First-principles data

Compound & Space group & Method & Bulk modulus K [GPa] \\
\hline
Ge2 Sc6 Se3 Si1 & C2/m, #12 & PET-OMat-S (machine-learned potential) & 73 \\
Nb1 Ni2 Si3 & P-4m2, #115 & DFT-HSE06 & 178 \\
Pt1 Rh2 V1 & Ama2, #40 & DFT-PBEsol & 287 \\
Sr6SnGeO2 & Fm-3m & DFT-PBEsol & 50 \\
Co3 Ir1 Nb2 & R-3m, #166 & DFT-PBEsol & 274 \\
HfPb2SiO8 & I-4m2 & PET-OMat-S (machine-learned potential) & 135 \\
In2Al2PSb3 & P-4m2 & DFT-HSE06 & 55 \\
Ga7P2As4Sb & R3m & DFT-PBEsol & 69 \\
BaGeS2 & Pm & DFT-PBEsol & 44 \\
Ag1 Hf2 Mo1 & Fm-3m, #225 & DFT-PBEsol & 159 \\
Ag1 Al1 Zr2 & P4/mmm, #123 & DFT-PBEsol & 114 \\
Ga1 In1 N4 Zn1 Zr1 & Pm, #6 & DFT-PBEsol & 149 \\